{"formula": "amorphous In-Ga-Zn-O (In:Ga:Zn = 3:1:2)", "case": "O atom (bonded to 4 In; 2.95 Å from the defect) at an O vacancy (charge +2; the missing O was bonded to 2 In, 1 Ga and 1 Zn; nearest metals In at 2.0 Å, Ga at 2.1 Å, In at 2.6 Å, Zn at 2.8 Å and Zn at 3.2 Å)", "xc": "DFT (r2SCAN)", "remark": "not checked against measurements; a learned potential made the glass; includes a lasting rearrangement of the glass; without the cell's charged background, about 0.2 eV higher per unit of positive charge; with the core hole its sign may differ", "initial-state oxygen 1s core-electron binding energy minus its mean value in the film without defects [eV]": 0.28, "defect-induced initial-state shift in the O 1s binding energy of the same atom [eV]": 0.31}
{"formula": "a-InGaZnO4 cooled at a rate of 3 × 10¹² K/s", "case": "O atom (bonded to 1 In, 1 Ga and 2 Zn; 2.80 Å from the defect) at interstitial H (charge +1; as a hydroxyl; nearest metals Ga at 2.3 Å, Ga at 2.6 Å, In at 2.8 Å, Zn at 2.9 Å and In at 3.0 Å)", "xc": "DFT (r2SCAN)", "remark": "not checked against measurements; a learned potential made the glass; includes a lasting rearrangement of the glass; without the cell's charged background, about 0.2 eV higher per unit of positive charge; with the core hole its sign may differ", "initial-state oxygen 1s core-electron binding energy minus its mean value in the film without defects [eV]": 0.01, "defect-induced initial-state shift in the O 1s binding energy of the same atom [eV]": -0.01}
{"formula": "amorphous In-Zn mixed oxide with a molar In-to-Zn ratio of 1:2", "case": "O atom (bonded to 1 In and 3 Zn; 3.52 Å from the defect) at an O vacancy holding one H (charge -1; as H on metal; the missing O was bonded to 2 In and 2 Zn; nearest metals Zn at 1.9 Å, In at 2.1 Å, Zn at 2.4 Å, In at 2.5 Å and Zn at 2.9 Å)", "xc": "DFT (r2SCAN)", "remark": "not checked against measurements; a learned potential made the glass; it may ionize in a larger cell; metals trap two of the electrons, and in HSE06 such forms are almost never as stable as charge +1; includes a lasting rearrangement of the glass; without the cell's charged background, about 0.2 eV higher per unit of positive charge; with the core hole its sign may differ", "initial-state oxygen 1s core-electron binding energy minus its mean value in the film without defects [eV]": -0.24, "defect-induced initial-state shift in the O 1s binding energy of the same atom [eV]": -0.17}
{"formula": "amorphous In-Ga mixed oxide with a molar In-to-Ga ratio of 1:2", "case": "O atom (bonded to 3 Ga; 3.78 Å from the defect) at interstitial H (charge +1; as a hydroxyl; nearest metals Ga at 2.4 Å, Ga at 2.5 Å, In at 3.0 Å, Ga at 3.2 Å and Ga at 3.3 Å)", "xc": "DFT (r2SCAN)", "remark": "not checked against measurements; a learned potential made the glass; includes a lasting rearrangement of the glass; without the cell's charged background, about 0.2 eV higher per unit of positive charge; with the core hole its sign may differ", "initial-state oxygen 1s core-electron binding energy minus its mean value in the film without defects [eV]": 0.33, "defect-induced initial-state shift in the O 1s binding energy of the same atom [eV]": 0.13}
{"formula": "amorphous In-Ga-Zn-O (In:Ga:Zn = 5:1:6)", "case": "O atom (bonded to 3 In and 1 Zn; 3.28 Å from the defect) at an O vacancy holding one H (charge +1; as H on metal; the missing O was bonded to 3 In and 1 Zn; nearest metals Zn at 2.0 Å, In at 2.3 Å, In at 2.4 Å, In at 2.8 Å and In at 2.8 Å)", "xc": "DFT (r2SCAN)", "remark": "not checked against measurements; a learned potential made the glass; without the cell's charged background, about 0.2 eV higher per unit of positive charge; with the core hole its sign may differ", "initial-state oxygen 1s core-electron binding energy minus its mean value in the film without defects [eV]": 0.41, "defect-induced initial-state shift in the O 1s binding energy of the same atom [eV]": -0.05}
{"formula": "amorphous Ga-Zn mixed oxide with a molar Ga-to-Zn ratio of 1:1", "case": "O atom (bonded to 1 Ga and 2 Zn; 3.26 Å from the defect) at an O vacancy with one H 3.9 Å away (charge -1; as H on metal; the missing O was bonded to 3 Ga; the metals nearest to the vacant site are Ga at 1.3 Å, Ga at 1.5 Å, Zn at 1.8 Å, Zn at 3.2 Å and Zn at 3.3 Å)", "xc": "DFT (r2SCAN)", "remark": "not checked against measurements; a learned potential made the glass; metals trap two of the electrons; without the cell's charged background, about 0.2 eV higher per unit of positive charge; with the core hole its sign may differ", "initial-state oxygen 1s core-electron binding energy minus its mean value in the film without defects [eV]": -0.43, "defect-induced initial-state shift in the O 1s binding energy of the same atom [eV]": -0.11}
{"formula": "amorphous In-Ga mixed oxide with a molar In-to-Ga ratio of 2:1", "case": "O atom (of a hydroxyl; neighbours Ga at 2.02 Å (which has 5 O), In at 2.14 Å (4 O), In at 2.48 Å (6 O); H at 0.977 Å; 0.98 Å from the defect) at interstitial H (charge -1; as a hydroxyl; nearest metals Ga at 2.5 Å, In at 2.5 Å, In at 2.9 Å, In at 2.9 Å and Ga at 2.9 Å)", "xc": "DFT (r2SCAN)", "remark": "not checked against measurements; a learned potential made the glass; metals trap two of the electrons, and in HSE06 such forms are almost never as stable as charge +1; includes a lasting rearrangement of the glass; without the cell's charged background, about 0.2 eV higher per unit of positive charge; with the core hole its sign may differ", "initial-state oxygen 1s core-electron binding energy minus its mean value in the film without defects [eV]": 0.92, "defect-induced initial-state shift in the O 1s binding energy of the same atom [eV]": 0.58}
{"formula": "amorphous Ga-Zn mixed oxide with a molar Ga-to-Zn ratio of 2:1", "case": "O atom (bonded to 2 Ga and 1 Zn; 3.85 Å from the defect) at interstitial H (charge +1; as a hydroxyl; nearest metals Ga at 2.3 Å, Zn at 2.4 Å, Ga at 2.5 Å, Ga at 2.5 Å and Zn at 2.6 Å)", "xc": "DFT (r2SCAN)", "remark": "not checked against measurements; a learned potential made the glass; without the cell's charged background, about 0.2 eV higher per unit of positive charge; with the core hole its sign may differ", "initial-state oxygen 1s core-electron binding energy minus its mean value in the film without defects [eV]": 0.01, "defect-induced initial-state shift in the O 1s binding energy of the same atom [eV]": 0.17}
{"formula": "amorphous In-Ga-Zn-O (In:Ga:Zn = 3:1:1)", "case": "O atom (bonded to 2 In, 1 Ga and 1 Zn; 3.09 Å from the defect) at interstitial H (charge -1; as a hydroxyl; nearest metals Zn at 2.6 Å, In at 2.9 Å, In at 2.9 Å, Ga at 3.0 Å and In at 3.1 Å)", "xc": "DFT (r2SCAN)", "remark": "not checked against measurements; a learned potential made the glass; it may ionize in a larger cell; metals trap two of the electrons, and in HSE06 such forms are almost never as stable as charge +1; without the cell's charged background, about 0.2 eV higher per unit of positive charge; with the core hole its sign may differ", "initial-state oxygen 1s core-electron binding energy minus its mean value in the film without defects [eV]": -0.08, "defect-induced initial-state shift in the O 1s binding energy of the same atom [eV]": -0.41}
{"formula": "amorphous In-Zn oxide (In:Zn = 2:1)", "case": "O atom (bonded to 3 In and 1 Zn; to 2 In and 1 Zn without the defect; 3.84 Å from the defect) at an O vacancy (charge 0; the missing O was bonded to 4 In; nearest metals In at 1.7 Å, In at 2.4 Å, In at 2.5 Å, In at 2.8 Å and Zn at 3.7 Å)", "xc": "DFT (r2SCAN)", "remark": "not checked against measurements; a learned potential made the glass; includes a lasting rearrangement of the glass; with the core hole its sign may differ", "initial-state oxygen 1s core-electron binding energy minus its mean value in the film without defects [eV]": 0.14, "defect-induced initial-state shift in the O 1s binding energy of the same atom [eV]": 0.33}
{"formula": "amorphous In-Ga mixed oxide with a molar In-to-Ga ratio of 1:5", "case": "O atom (bonded to 1 In and 2 Ga; 3.09 Å from the defect) at an O vacancy holding one H (charge -1; as H on metal; the missing O was bonded to 1 In and 2 Ga; nearest metals In at 1.8 Å, Ga at 2.0 Å, Ga at 2.2 Å, Ga at 3.3 Å and Ga at 3.5 Å)", "xc": "DFT (r2SCAN)", "remark": "not checked against measurements; a learned potential made the glass; metals trap two of the electrons, and in HSE06 such forms are almost never as stable as charge +1; without the cell's charged background, about 0.2 eV higher per unit of positive charge; with the core hole its sign may differ", "initial-state oxygen 1s core-electron binding energy minus its mean value in the film without defects [eV]": 0.65, "defect-induced initial-state shift in the O 1s binding energy of the same atom [eV]": 0.21}
{"formula": "amorphous In-Ga-Zn-O (In:Ga:Zn = 2:3:1)", "case": "O atom (bonded to 1 In, 1 Ga and 2 Zn; 3.37 Å from the defect) at an O vacancy holding two H (charge +2; as one H on metal and a hydroxyl; the missing O was bonded to 1 In, 2 Ga and 1 Zn; nearest metals Ga at 1.8 Å, Ga at 2.3 Å, In at 2.4 Å, Zn at 2.8 Å and Ga at 3.4 Å)", "xc": "DFT (r2SCAN)", "remark": "not checked against measurements; a learned potential made the glass; without the cell's charged background, about 0.2 eV higher per unit of positive charge; with the core hole its sign may differ", "initial-state oxygen 1s core-electron binding energy minus its mean value in the film without defects [eV]": 0.22, "defect-induced initial-state shift in the O 1s binding energy of the same atom [eV]": 0.36}
{"formula": "amorphous In-Ga-Zn oxide (In:Ga:Zn = 2:1:3)", "case": "O atom (bonded to 1 In, 1 Ga and 1 Zn; 2.76 Å from the defect) at an O vacancy holding one H (charge -1; as H on metal; the missing O was bonded to 1 In and 2 Zn; nearest metals Zn at 1.2 Å, In at 1.8 Å, Zn at 2.0 Å, Zn at 3.2 Å and Zn at 3.3 Å)", "xc": "DFT (r2SCAN)", "remark": "not checked against measurements; a learned potential made the glass; it may ionize in a larger cell; metals trap two of the electrons, and in HSE06 such forms are almost never as stable as charge +1; without the cell's charged background, about 0.2 eV higher per unit of positive charge; with the core hole its sign may differ", "initial-state oxygen 1s core-electron binding energy minus its mean value in the film without defects [eV]": -0.05, "defect-induced initial-state shift in the O 1s binding energy of the same atom [eV]": -0.10}
{"formula": "amorphous In-Ga-Zn oxide (In:Ga:Zn = 1:2:1)", "case": "O atom (neighbours Ga at 1.80 Å (which has 4 O), Ga at 1.83 Å (4 O), Zn at 1.94 Å (4 O)), defect-free, quenched sample 5", "xc": "DFT (r2SCAN)", "remark": "not checked against measurements; a learned potential made the glass", "initial-state oxygen 1s core-electron binding energy minus its mean value in the film without defects [eV]": 0.00}
{"formula": "amorphous In-Zn mixed oxide with a molar In-to-Zn ratio of 5:1", "case": "O atom (bonded to 3 In and 1 Zn; 2.98 Å from the defect) at interstitial H (charge -1; as a hydroxyl; nearest metals Zn at 2.4 Å, In at 2.6 Å, In at 2.9 Å, In at 3.0 Å and In at 3.0 Å)", "xc": "DFT (r2SCAN)", "remark": "not checked against measurements; a learned potential made the glass; the structure isn't a minimum in HSE06; it may ionize in a larger cell; metals trap two of the electrons, and in HSE06 such forms are almost never as stable as charge +1; includes a lasting rearrangement of the glass; without the cell's charged background, about 0.2 eV higher per unit of positive charge; with the core hole its sign may differ", "initial-state oxygen 1s core-electron binding energy minus its mean value in the film without defects [eV]": -0.21, "defect-induced initial-state shift in the O 1s binding energy of the same atom [eV]": -0.25}
{"formula": "amorphous Ga-Zn mixed oxide with a molar Ga-to-Zn ratio of 5:1", "case": "O atom (bonded to 2 Ga and 1 Zn; 2.94 Å from the defect) at an O vacancy holding two H (charge +2; as one H on metal and a hydroxyl; the missing O was bonded to 3 Ga; nearest metals Ga at 1.9 Å, Ga at 2.0 Å, Ga at 2.1 Å, Zn at 3.0 Å and Ga at 3.1 Å)", "xc": "DFT (r2SCAN)", "remark": "not checked against measurements; a learned potential made the glass; without the cell's charged background, about 0.2 eV higher per unit of positive charge; with the core hole its sign may differ", "initial-state oxygen 1s core-electron binding energy minus its mean value in the film without defects [eV]": 0.08, "defect-induced initial-state shift in the O 1s binding energy of the same atom [eV]": 0.17}
{"formula": "amorphous In-Ga mixed oxide with a molar In-to-Ga ratio of 3:1", "case": "O atom (bonded to 3 In and 1 Ga; 4.00 Å from the defect) at interstitial H (charge -1; as H on metal; nearest metals Ga at 1.7 Å, In at 2.3 Å, Ga at 2.9 Å, Ga at 3.2 Å and In at 3.3 Å)", "xc": "DFT (r2SCAN)", "remark": "not checked against measurements; a learned potential made the glass; usually not the lowest form at this charge; without the cell's charged background, about 0.2 eV higher per unit of positive charge; with the core hole its sign may differ", "initial-state oxygen 1s core-electron binding energy minus its mean value in the film without defects [eV]": -0.02, "defect-induced initial-state shift in the O 1s binding energy of the same atom [eV]": -0.04}
{"formula": "amorphous In-Ga-Zn-O (In:Ga:Zn = 2:1:2)", "case": "O atom (bonded to 2 In, 1 Ga and 1 Zn; 2.26 Å from the defect) at an O vacancy (charge +2; the missing O was bonded to 2 In, 1 Ga and 1 Zn; nearest metals Ga at 1.6 Å, Zn at 1.9 Å, In at 2.5 Å, In at 2.7 Å and In at 3.3 Å)", "xc": "DFT (r2SCAN)", "remark": "not checked against measurements; a learned potential made the glass; includes a lasting rearrangement of the glass; without the cell's charged background, about 0.2 eV higher per unit of positive charge; with the core hole its sign may differ", "initial-state oxygen 1s core-electron binding energy minus its mean value in the film without defects [eV]": 0.42, "defect-induced initial-state shift in the O 1s binding energy of the same atom [eV]": 0.28}
{"formula": "amorphous Ga-Zn oxide (Ga:Zn = 1:5)", "case": "O atom (bonded to 1 Ga and 2 Zn; 2.72 Å from the defect) at an O vacancy (charge 0; the missing O was bonded to 2 Ga and 1 Zn; nearest metals Ga at 1.6 Å, Ga at 1.8 Å, Zn at 2.5 Å, Zn at 3.0 Å and Zn at 3.4 Å)", "xc": "DFT (r2SCAN)", "remark": "not checked against measurements; a learned potential made the glass; with the core hole its sign may differ", "initial-state oxygen 1s core-electron binding energy minus its mean value in the film without defects [eV]": -0.03, "defect-induced initial-state shift in the O 1s binding energy of the same atom [eV]": 0.04}
{"formula": "amorphous In-Zn mixed oxide with a molar In-to-Zn ratio of 1:3", "case": "O atom (neighbours Zn at 1.93 Å (which has 4 O), Zn at 1.97 Å (4 O), Zn at 1.98 Å (4 O), Zn at 2.40 Å (4 O); 2.7 Å from the defect) at an O vacancy holding one H (charge +1; as H on metal; the missing O was bonded to 4 Zn; nearest metals Zn at 1.9 Å, Zn at 2.0 Å, Zn at 2.0 Å, Zn at 3.0 Å and Zn at 3.5 Å)", "xc": "DFT (r2SCAN)", "remark": "not checked against measurements; a learned potential made the glass; without the cell's charged background, about 0.2 eV higher per unit of positive charge; with the core hole its sign may differ", "initial-state oxygen 1s core-electron binding energy minus its mean value in the film without defects [eV]": 0.24, "defect-induced initial-state shift in the O 1s binding energy of the same atom [eV]": 0.49}
{"formula": "amorphous In-Ga mixed oxide with a molar In-to-Ga ratio of 1:1", "case": "O atom (bonded to 3 In and 1 Ga; 3.51 Å from the defect) at an O vacancy with one H 3.2 Å away (charge -1; as H on metal; the missing O was bonded to 3 In and 1 Ga; the metals nearest to the vacant site are Ga at 1.7 Å, In at 1.8 Å, In at 2.5 Å, Ga at 3.6 Å and Ga at 3.7 Å)", "xc": "DFT (r2SCAN)", "remark": "not checked against measurements; a learned potential made the glass; metals trap two of the electrons, and in HSE06 such forms are almost never as stable as charge +1; without the cell's charged background, about 0.2 eV higher per unit of positive charge; with the core hole its sign may differ", "initial-state oxygen 1s core-electron binding energy minus its mean value in the film without defects [eV]": -0.04, "defect-induced initial-state shift in the O 1s binding energy of the same atom [eV]": -0.19}